Task: estimate the r²SCAN+rVV10 result for RbMn2AlO6 (Cmcm).
Answer: formation energy -2.4 eV atom⁻¹

Task: estimate the DFT (r2SCAN) result for BiI3Sr3 (Pm-3m).
Answer: formation energy -1.7 eV atom⁻¹

Q: What does DFT-PBE give for Au4CuHf4Ta (P4/n)?
A: The formation energy is -0.4 eV atom⁻¹.

Q: What does r²SCAN+U give for Mg4Ni2O8Ti (I4/mmm)?
A: The formation energy is -2.6 eV atom⁻¹.

Task: estimate the DFT (r2SCAN) result for tristrontium dinitride (Sr3N2) (P-3m1).
Answer: formation energy -0.6 eV atom⁻¹
Experiment gives Sr3N2 (phase not stated) a formation enthalpy of -92 kcal/mol (298 K).

Task: estimate the hybrid DFT (HSE06) result for As2BaNa2 (I4/mmm).
Answer: formation energy -0.8 eV atom⁻¹

Q: What does DFT-PBE give for LuPt3 (P63/mmc)?
A: The formation energy is -1.0 eV atom⁻¹.

Q: What does r²SCAN+U+rVV10 give for Ga(OH)3·H2O (Pc) (no spin)?
A: The formation energy is -1.3 eV atom⁻¹.